DFT results

compound, symmetry, case, functional, remark, result
"Au_5 on TiN(111):NH, with NH in all sites of the next N layer", -, "lowest-lying isomer found, unreacted with the support", r2SCAN+rVV10, "this method missed its lab check; a larger cell may hold a lower, longer shape; an idealized termination", binding energy per atom against isolated adatoms (positive if bound) 0.71 eV; energy to detach one atom as an isolated adatom 1.20 eV; energy per atom relative to the bulk metal 1.39 eV; binding energy per atom against free atoms (positive if bound) 2.43 eV; energy to split into adsorbed clusters of 3 and 2 atoms 1.16 eV
Pca2₁ HfO2 with 12.5% Ce on the cation sites, -, "σ = 0, Hf28Ce4O64 SQS (one configuration), monodomain, direction 1 = longest axis, direction 3 = +P defined from the fluorite structure", DFT-PBEsol, not checked against measurements, piezoelectric constant e33 -1.47 C/m²; piezoelectric constant e31 -1.39 C/m²; piezoelectric constant e32 -1.30 C/m²; piezoelectric constant e15 -0.16 C/m²; piezoelectric constant e24 0.68 C/m²
clean Mo(110) surface, -, "surface Mo atom (bonded to 10 Mo, and to Hf of the adsorbate; 0.1 Å below the adsorbate-free surface's top heavy atom) beside intact adsorbed HfF4, θ = 0.89 nm⁻²", PBEsol ΔSCF on r2SCAN+rVV10 geometries, "its lab check passed, but had no case like this", "core-level Mo 3d5/2 binding energy (from the Fermi level, calibrated to one measured line) 227.40 eV; core-level Mo 3d5/2 binding-energy shift (relative to the substrate's own line) -0.49 eV"
low-density a-InGaZnO4 (ρ = 5.24 g/cm³), -, "Ga atom (bonded to 4 O at 1.81 to 1.86 Å), pristine structure from quench run 5", DFT-r2SCAN, such values missed their lab check; a learned potential made the glass, quadrupole coupling C_Q of ⁷¹Ga -14.4 MHz; field-gradient asymmetry η 0.47
"2,2,6,6-tetramethyl-3,5-heptanedione (enol) adsorbed on hydroxylated α-Al2O3(0001), with 15.3 bridging OH per nm²", -, "molecular adsorption, coverage 0.73 nm⁻²", r2SCAN+rVV10, -, "shortest hydrogen bond (O-H···O, from the surface's H to the acceptor) 1.91 Å; largest change in O-H bond length on adsorption -0.019 Å; largest change in C-C bond length on adsorption -0.010 Å"
"hydroxylated m-ZrO2(-111), bridging OH coverage 4.5 nm⁻²", -, "reaction O-H* + MoCl5 → O-MoCl4* + HCl at a full inhibitor layer of butylphosphonic acid (bound by BuPO3H2 + OH* → PC4H10O3* + H2O; 4.5 per nm²), less one molecule per cell,, 1.33 nm² supercell, gas pressure 10 Pa", transition-state theory on optB88-vdW//r2SCAN+rVV10, "not checked against measurements; a surface atom is drawn up, over an unknown barrier; an unconfirmed saddle; other bonds change too; the reference layer relaxed to a lower form; the separated products may be too high; with estimated vibrations", "log10 of the net rate per site in s⁻¹, ignoring competing reactions (250 °C) -8.7; log10 of the net rate per site in s⁻¹, ignoring competing reactions (400 °C) -6.9; log10 of the net rate per site in s⁻¹, ignoring competing reactions (550 °C) -5.7"
cubic boron phosphide, -, Cu at an interstitial site, r2SCAN with HSE06 band edges, a lower state may be missing, highest stable charge 1 e; lowest stable charge 0.00 e
"two-layer GaSe in parallel orientation (lower layer AbbA, upper layer BccB)", -, "stacking read from the bottom up, capitals denote anions, perpendicular displacement field D/ε0, positive from bottom to top, ions clamped, steps taken as upper minus lower vacuum with the bare field's potential drop subtracted", HSE06 on r2SCAN+rVV10 geometries, not checked against measurements, electrostatic potential step at -2 V/nm -2654.9 mV; electrostatic potential step at 0 V/nm -15.7 mV; electrostatic potential step at 2 V/nm 2623.5 mV
amorphous Ga2O3, -, "Ga atom (bonded to 4 O; 2.98 Å from the defect) at interstitial H (charge -1; as a hydroxyl; nearest metals Ga at 2.6 Å, Ga at 2.6 Å, Ga at 2.8 Å, Ga at 2.8 Å and Ga at 2.9 Å)", LAK on r2SCAN geometries, "such values missed their lab check; a learned potential made the glass; metals trap two of the electrons, and in HSE06 such forms are almost never as stable as charge +1", quadrupole coupling C_Q of ⁷¹Ga -10.9 MHz
gaseous CF2CFCF2, -, name: pentafluoroallyl radical, ωB97X-D3(BJ), -, least positive Hirshfeld charge on one F atom -0.05 e; most positive Hirshfeld charge on one F atom -0.04 e; least positive Hirshfeld charge on one C atom -0.02 e; most positive Hirshfeld charge on one C atom 0.12 e; lowest Hirshfeld spin population on one F atom -0.02; highest Hirshfeld spin population on one F atom 0.07
β-silicon nitride, "P63/m, No. 176", "Mg substituting for Si, 1E20 defects/cc, defect charge -2, free-carrier scattering off", r2SCAN + T-matrix and Boltzmann transport, this method missed its lab check on dopants that give free carriers; the defect's scattering is probably a little low; this method makes the pure crystal's conductivity far too high, mean phonon-defect scattering rate from the force-constant change alone (2 THz) 0.68 ns⁻¹; mean phonon-defect scattering rate from the force-constant change alone (3 THz) 9.4 ns⁻¹; mean phonon-defect scattering rate from the force-constant change alone (4 THz) 16 ns⁻¹; mean phonon-defect scattering rate from the force-constant change alone (6 THz) 160 ns⁻¹; mean phonon-defect scattering rate from the force-constant change alone (8 THz) 170 ns⁻¹; mean phonon-defect scattering rate from the force-constant change alone (12 THz) 120 ns⁻¹
reaction N(CH3)2* + N2H4* → HN(CH3)2* + NH2NH* on N-terminated ε-TaN(10-11), -, -, optB88-vdW//rev-vdW-DF2, not checked against measurements, reaction energy (each species adsorbed separately) -0.58 eV
gas-phase dissociative ionization e⁻ + WCl5(SMe2) → WCl5⁺ + Me2S + 2 e⁻, -, -, B2GP-PLYP-D3(BJ)//ωB97X-D3(BJ), not checked against measurements, thermochemical threshold energy at 0 K 9.54 eV
B19′ CuZr, -, "structure optimized with r2SCAN, axes chosen so that c > b > a", r2SCAN + SOC + Boltzmann transport with a constant relaxation time, the same calculation in r2SCAN missed its lab check on Hall coefficients for a constant mean free path; the lattice has imaginary phonons at 295 K in one or more functionals; the mean Hall coefficient's sign depends on the scattering that is assumed, ordinary weak-field Hall coefficient at 295 K (negative if electron-like) (averaged over directions) -0.549 ×10⁻¹⁰ m³/C
InP (space group F-43m) doped with 3.1×10²⁰ cm⁻³ Se occupying 1.56% of the P sublattice, -, "periodic doping, neutral charge state, lattice vectors held at pristine r2SCAN+rVV10 values, SOC off", TASK on r2SCAN geometries, not checked against measurements, "dopant scattering potential for electrons (rms matrix element times cell volume, between states 0.93 Å⁻¹ apart and 0.88 eV from the band edge) 98 eV Å³"
extra Ru atom in porous OSG (SiCOH) with CH3:Si = 2:3, -, "q = -1, average of the lowest-energy sites of the cells", DFT-r2SCAN, the glass is a bond-switching model, Bader charge of Ru -0.03 e; net spin moment 1 μB
anatase TiO2, I41/amd, "vacancy of O next to interstitial H, charge +1, atom: O with 3 Ti at 1.85 to 2.01 Å, 3.8 Å from the defect", DFT-r2SCAN, the H fills the vacancy, Bader charge of O (ground state) -1.15 e; change in the Bader charge of O (from the perfect crystal) 0.01 e
isolated system of one neutral bromine atom and one neutral xenon atom, -, energetically most favorable electronic state identified, scalar-relativistic r2SCAN, -, highest occupied orbital energy (2.2 Å apart) -4.34 eV; highest occupied orbital energy (2.4 Å apart) -5.41 eV; highest occupied orbital energy (2.6 Å apart) -6.30 eV; highest occupied orbital energy (2.8 Å apart) -7.02 eV; highest occupied orbital energy (3 Å apart) -7.16 eV
wurtzite AlN with La on 33.3% of the cation sites, -, "stress-free, one quasi-random Al32La16N48 cell", DFT (LDA), -, static permittivity perpendicular to c (at fixed strain) 16.89; static permittivity along c (at fixed strain) 18.40
gas-phase reaction Y(nPr)3 → Y(nPr)2 + nPr, -, -, a collision-limit estimate on ωB97M-V//PBE0-D3(BJ), not checked against measurements, log10 of an upper bound on the high-pressure rate constant in s⁻¹ (200 °C) -10.9; log10 of an upper bound on the high-pressure rate constant in s⁻¹ (300 °C) -5.4; log10 of an upper bound on the high-pressure rate constant in s⁻¹ (400 °C) -1.6
hafnium disilicide, "Cmcm, No. 63", V_HfV_Si, DFT-r2SCAN, not checked against measurements, binding energy (positive if they attract) (Si vacancy and Hf vacancy) -0.36 eV
Pr-doped monoclinic HfO2 (P21/c) with Pr on 12.5% of cation sites and charge-compensating vacancies on 3.12% of O sites, -, "0 GPa, Hf28Pr4O62 quasirandom supercell, single configuration", DFT-PBEsol, not checked against measurements, mean optical permittivity 4.87
"HCl/hydroxylated bixbyite Y2O3(111), bridging OH density 3.1 nm⁻²", -, "coverage 0.52 per nm², reacted: split into Cl (on Y) and H (on O), 1 Cl-H bond opened", rev-vdW-DF2//r2SCAN+rVV10, not checked against measurements; other products may be lower, reactive adsorption energy from the gas (negative if exothermic) -2.59 eV
second transition state in the aqueous cleavage of the Si-N bond of Si(NHSiH3)2F-NHSiH3 (a cluster model of silicon nitride) by acid hydrolysis with H3O⁺, -, "3 further explicit waters, etchant at 1 mol/L, associative path; at this point: H transfer", B3LYP-D4/C-PCM, -, Si-N distance (bond to the leaving group) 1.715 Å; magnitude of the imaginary frequency 469 cm-1